Task: estimate the harmonic transition-state theory on rev-vdW-DF2 result for the reaction H2* → 2 H* on Mo(110) precovered with 12.5 NH per nm² (1.12 nm² cell) (remark: this method missed its lab check on clean surfaces' barriers).
Answer: log10 k_fwd (s⁻¹) at 200 °C 10.8, log10 k_fwd (s⁻¹) at 300 °C 10.8, log10 k_fwd (s⁻¹) at 400 °C 10.7, log10 kb (s⁻¹ per site, unit coverages) at 300 °C 7.0 and log10(reaction probability per collision from the gas) at 300 °C, site blocking by the layer ignored -1.5

Q: What does binary-encounter-Bethe (BEB) theory on G0W0 levels//ωB97X-D3(BJ) give for gaseous C3H8 (name: propane) (remark: not checked against measurements)?
A: The Maxwellian EII rate coefficient at kT_e = 2 eV is 1e-16 m³/s, the Maxwellian EII rate coefficient at kT_e = 3 eV is 1.2e-15 m³/s, the Maxwellian EII rate coefficient at kT_e = 5 eV is 9.8e-15 m³/s and the Maxwellian EII rate coefficient at kT_e = 10 eV is 5.9e-14 m³/s.

Task: estimate the HSE06 result for interstitial Ga diffusion in wurtzite beryllium monoxide (space group P6₃mc) (path: the lowest for long-range travel within one plane, charge +3) (remark: not checked against measurements).
Answer: minimum eigenvalue of ΔPij = Pij(saddle) − ⟨Pij(ground state)⟩, averaged over orientations, P being the elastic dipole tensor (positive for expansion) -0.1 eV, second-largest eigenvalue of the migration dipole tensor P_sad − ⟨Pgs⟩, ground state averaged over its orientations, positive sign for dilation 3.4 eV and max. principal value of the migration dipole tensor, transition state minus orientational average of the ground state (> 0 for expansion) 6.5 eV

Task: estimate the HSE06 ΔSCF on r2SCAN+rVV10 geometries result for a C atom (in C2H6In; bonded to 3 H and In, and to Al of the surface) of reacted InMe3 (split into C2H6In (on Al and F) and CH3 (on Al)) on AlN(0001), with three F for every four top Al atoms (coverage 1.00 per nm²) (remark: not checked against measurements; the slab has an unscreened polarization field; other products may be lower).
Answer: ΔEB(C 1s) relative to gas-phase TMIn (C bound to 3 H and In) 1.17 eV

Q: What does r2SCAN on HSE06 geometries give for a Fe-on-Ga substitution next to a P-on-N substitution (FeGa–PN) in gallium mononitride (charge -1, spin 2, about Cs symmetry, nucleus: P with 3 Ga at 2.20 Å and 1 Fe at 2.25 Å, part of the defect, 2.25 Å from the atom with the most spin) (remark: the isotropic part lacks core polarization)?
A: The isotropic ³¹P hyperfine coupling constant is 65.6 MHz and the ³¹P anisotropic hyperfine coupling constant b (A∥ = a + 2b) is 5.19 MHz.

Q: What does optB86b-vdW on r2SCAN geometries give for an Os-on-Mo substitution (OsMo) in dimolybdenum nitride (space group I4₁/amd) (remark: not checked against measurements; the host's order may not be its lowest; the perfect host can distort, which makes this less sure; may not be converged with the cell's size)?
A: The heat of solution of osmium (references: bulk Os and bulk Mo) is 1.31 eV.

Q: What does rev-vdW-DF2 give for a van der Waals heterostructure of monolayer SnSe₂ on polar monolayer Al₂Se₃ (α-In₂Se₃ structure) ((1×1)/(1×1) cell, lattice mismatch taken up by the polar layer, its dipole and fourfold-coordinated side facing SnSe₂) (remark: not checked against measurements; rough, as the gap is nearly or fully closed)?
A: The CBO (SnSe₂ CBM minus polar-layer CBM) is -1.774 eV and the SnSe₂ CBM referenced to the vacuum level on the polar-layer side is -6.767 eV.

Task: estimate the r2SCAN on r2SCAN+rVV10 geometries result for the reaction Al-O + HCl → Al-Cl + H-O of one molecule with one Al-O bond in Al₃O₃N in the amorphous state (cleavage of one typical 1.76 Å bond between the attacked Al (bonded to 2 O, 2 N) and O (bonded to 3 Al, at 93° and 137° to the cleaved bond)) (remark: barely checked against measurements; a learned potential made the glass; other bonds change too; probably about 0.2 eV too low, to judge by coupled cluster on molecules; the search is unsure in glasses with a metal; the attacked bond doesn't fully break).
Answer: ΔE‡ (relative to the separated gas molecule and glass) 4.01 eV and barrier to reaction from the molecule's energetically most favourable state beside the bond 0.09 eV

Task: estimate the r2SCAN with half a core hole result for an O atom (neighbours Ga at 1.86 Å (which has 4 O), In at 2.11 Å (5 O), In at 2.14 Å (4 O)) in a-InGaZnO₄ at a low density of 4.75 g/cm³ (no defects, quench #7, broadening = 1 eV, energy calibrated to expt. ZnO peak) (remark: such values missed their lab check; a learned potential made the glass).
Answer: leading-edge position of the O K-edge XAS at σ_abs = 0.25 Mb 531.80 eV, centroid energy of the O K-edge absorption spectrum between 528 and 548 eV 538.46 eV, photon energy of the 1st of 2 absorption maxima at the oxygen K edge 534.7 eV and O K-edge NEXAFS peak energy (2nd peak out of 2) 537.1 eV

Task: estimate the DD-r2SCAN result for a C-on-Al substitution next to a Zn-on-Al substitution (CAl–ZnAl) in alpha-aluminum(III) oxide (energetically preferred configuration in each charge state) (remark: the supercell may bias an open shell's anisotropy; not checked against measurements).
Answer: gradient of formation energy against tensile biaxial strain, (001) plane, charge -1, p-type limit (EF at VBM) -93 meV/%, minimum ∂E_form/∂ε over orientations, uniaxial tension along [100] with lateral relaxation, charge state -1, Fermi level at Ev -42 meV/% and upper limit over orientations of the formation energy vs. tensile strain slope, uniaxial stress along [100], charge -1, Fermi energy at the valence band edge -17 meV/%

Task: estimate the HSE06 result for a Ge-on-Si substitution next to a C-site vacancy (GeSi–VC) in 4H-carborundum (energetically preferred configuration in each charge state) (remark: not checked against measurements).
Answer: relaxation volume ΔV_rel of the 0 charge state 0.4 Å³, strain derivative of the formation energy in charge state 0 under tensile biaxial strain in the (001) plane 8 meV/%, strain derivative of the defect formation energy for uniaxial stress along [100] (tensile strain positive), charge state 0, minimum over defect orientations -54 meV/% and strain derivative of the defect formation energy for uniaxial stress along [100] (tensile strain positive), charge state 0, maximum over defect orientations 117 meV/%

Task: estimate the r2SCAN+rVV10 result for the etch step (*Ge)2(*GeH)Si(OH) + HF(g) → (*Ge)(*GeH)SiF(OH) + *GeH (HF breaking the Si-Ge back bond) on Si₀.₅Ge₀.₅(100) fully covered by OH–Si–Ge–H dimers, with the adsorbates on alternating sides of the row (fourfold-coordinated Si, initially 1.66 Å from O and 2.38/2.39/2.46 Å from its Ge neighbors, 2.38 Å bond dissociates, 1.22 nm² simulation cell) (remark: not checked against measurements; one random arrangement of the alloy).
Answer: E_ads = E(surface + reactant) − E(surface) − E(reactant) -0.70 eV, ΔE_rxn from isolated reactants to product -0.74 eV and energy of reaction from isolated reactants to product at the most favorable site sampled -0.90 eV

Task: estimate the PBEsol on HSE06 geometries result for a Sr-on-Zr substitution next to a Ta-on-Zr substitution (SrZr–TaZr) in m-zirconium(IV) oxide (charge 0, spin 1/2, about C1 symmetry, nucleus: Zr with 7 O at 1.98 to 2.47 Å, 2.1 Å from the atom with the most spin) (remark: this charge is never the stable one).
Answer: ⁹¹Zr quadrupole coupling constant CQ -51.4 MHz and Voronoi spin population of the atom -0.010 electrons

Q: What does r2SCAN+rVV10//rev-vdW-DF2 give for the ALD surface step Al(N(CH₃)₂)F₂* → AlF₂* + N(CH₃)₂* on the Al/Ru-terminated RuAl(110) slab (remark: this method puts whole depositions too far uphill; the slab's lower magnetic state isn't used)?
A: The ΔrE for separately adsorbed species is 0.53 eV.

Q: What does PBE0-D3(BJ)//ωB97X-D3(BJ) give for the ligand redistribution RhH(CO)₄(g) + Ga(CH₃)₃(g) → Rh(CH₃)(CO)₄(g) + GaH(CH₃)₂(g) (remark: not checked against measurements)?
A: The enthalpy of reaction at 298 K is 63.8 kJ/mol.

Task: estimate the DD-r2SCAN result for a C-on-O substitution next to a K interstitial (C_{O}–Kᵢ) in α-quartz silicon(IV) oxide (space group P3₂21) (N↑ − N↓ equivalent to 2 μB at q = +1 and 1 μB at q = 0, higher-lying local minimum at q = +1) (remark: one vibration describes it poorly; such values missed their lab check).
Answer: S (q = +1, from the q = 0 geometry) 89, ħΩ (charge +1, +1/0 configuration coordinate) 27 meV, S (q = 0, from the q = +1 geometry) 32, ħΩ (charge 0, +1/0 configuration coordinate) 36 meV and full width at half maximum of the emission band at 0 K for electron capture at charge +1 0.50 eV

Q: What does HISS give for a Ge dangling bond (backed by two Si and one Ge) with N in place of the Ge near the interface of SiO2 on relaxed Si0.25Ge0.75(001) (depth in Si₀.₂₅Ge₀.₇₅ = 1.4 Å, relative to interface 1) (remark: one site in one model; shallow levels aren't counted)?
A: The charge state stable throughout the band gap of Si₀.₂₅Ge₀.₇₅ is 0.00 e.

Task: estimate the LDA result for Ruddlesden-Popper Sr4Ti3O10 with 2 Ba for Sr in 2 formula units (lowest arrangement found, stress-free, space group I4mm, the ideal Ruddlesden-Popper cell's axes a ≤ b, single domain at 0 K and fixed strain) (remark: the same calculation in r2SCAN+rVV10 missed its lab check; functionals disagree over twofold along one direction; functionals disagree on whether it's polar; the cell is polar, so this may be a frozen ferroelectric's response).
Answer: Tr(ε_static)/3 200, static κ along the a axis 281, total (electronic + ionic) dielectric constant along b 281 and zero-frequency relative permittivity for E ∥ c 38.0

Q: What does r2SCAN give for MgZnO2 (Pmc21) with F on 1.56% of the O sites (6.6×10²⁰ cm⁻³) (ordered alloy, periodic array of neutral dopants, site beside 2 Mg and 2 Zn, at the undoped r2SCAN lattice, site symmetry m, no spin-orbit coupling) (remark: not checked against measurements; another form is close in energy, and other methods may prefer it)?
A: The εF − εc for rigid undoped-host bands at matched electron concentration is 0.752 eV and the rigid-band density of states at the Fermi level of the undoped host at the same electron concentration is 1.6e+21 per eV per cm³.

Task: estimate the harmonic transition-state theory on optB88-vdW//rev-vdW-DF2 result for the reaction Ir(MeCp)(cod)* → Ir(MeCp)* + cod* on Ir(111) precovered with 1.2 (MeCp) per nm² (1.61 nm² cell, cod: 1,5-cyclooctadiene) (remark: the same calculation in rev-vdW-DF2 missed its lab check on clean surfaces' barriers; a lower path, on which other bonds change too, may exist; DFT didn't follow the whole path; may be too fast, as any rise to the separated fragments isn't counted).
Answer: log10 k_fwd (s⁻¹) at 200 °C -8.6, log10 k_fwd (s⁻¹) at 300 °C -4.7, log10 k_fwd (s⁻¹) at 400 °C -2.0 and log10(reaction probability per collision from the gas) at 300 °C, site blocking by the layer ignored -10.2

Task: estimate the RPBE//rev-vdW-DF2 result for the loss of one H atom from adsorbed CH₃CH₂OH to the Rh(111) surface, leaving CH₃CH₂O* and H*, at a PF₃ precoverage of 3.0 per nm² (slab cell with a surface area of 1.01 nm²) (remark: the reactant is unbound in this method, so this means little).
Answer: energy barrier for the surface reaction from the adsorbed initial state 0.93 eV

Task: estimate the r2SCAN with half a core hole result for an O atom (neighbours In at 2.04 Å (which has 4 O), In at 2.16 Å (5 O), In at 2.17 Å (6 O)) in a-In–Ga–Zn–O with cation ratio In:Ga:Zn = 2:1:1 (no defects, quench #7, broadening = 1 eV, energy calibrated to expt. ZnO peak) (remark: such values missed their lab check; a learned potential made the glass).
Answer: leading-edge position of the O K-edge XAS at σ_abs = 0.25 Mb 530.86 eV, centroid energy of the O K-edge absorption spectrum between 528 and 548 eV 538.24 eV, photon energy of the 1st of 4 absorption maxima at the oxygen K edge 533.9 eV, O K-edge NEXAFS peak energy (2nd peak out of 4) 536.6 eV, energy position of peak 3 of 4 in the O K-edge absorption spectrum 539.4 eV and oxygen K-edge absorption peak energy (4th of 4 peaks) 544.5 eV

Task: estimate the rev-vdW-DF2 result for AlH(CH3) adsorbed on Al-terminated θ-CuAl2(001) precovered with 2.2 Me-amd per nm² (1.83 nm² cell, Me-amd: N,N'-dimethylacetamidinate) (remark: this method missed its lab check on clean surfaces; the layer has a lower arrangement that the search missed).
Answer: formation energy using bulk aluminum and the gas-phase CH₄ molecule as references -0.17 eV

Q: What does HSE06 give for Ce on Hf's site in HfZrO4 (space group P-1) (an ordered alloy) (remark: not checked against measurements)?
A: The zero-phonon line for hole capture in charge state -1 is 3.58 eV, the lattice relaxation energy for hole capture by the -1 charge state is 0.99 eV, the avg. phonon energy (h⁺ capture at q = -1) is 78 meV, the Huang–Rhys factor S (lower bound, hole capture, q = -1) is 12.8, the classical barrier ΔEb for non-radiative hole capture in the -1 charge state is 1.68 eV and the luminescence band maximum for radiative capture of a hole by the defect with charge -1 is 2.58 eV.